Simulation summary

PtTe2, In substituting for Pt in a sheet, 8.33% In
functional: GGA-PBEsol
work function: 4.81 eV